DFT results

amorphous InGaZnO4 of low density (5.53 g/cm³), O atom (bonded to 2 Ga and 2 Zn; 3.58 Å from the defect) at interstitial H (charge +1; as a hydroxyl; nearest metals Zn at 2.4 Å, Ga at 2.5 Å, Ga at 2.5 Å, In at 2.6 Å and In at 3.0 Å) by HSE06 on r2SCAN geometries (remark: such values missed their lab check; a learned potential made the glass) => quadrupole coupling C_Q of ¹⁷O 3.79 MHz